With DFT-LDA, we obtain for O1 Sn1 Ti2 (#65) (remark: without LO-TO splitting) a top zone-centre optical mode of 559 cm^-1.

Calculations on BaPdIn (P-6m2) with DFT (PBEsol) (remark: without LO-TO splitting) yield a top zone-centre optical mode of 160 cm^-1.